Calculated properties

ordered SnS$_{0.5}$Se$_{1.5}$ (space group P3m1, trigonal), at the lattice parameters of Pt$_2$SSe$_3$ | PBE+D3(BJ) | mean NN distance 2.601 Å | ⟨d$_{NN}$⟩ (Sn site, 6-fold coordination) 2.609 Å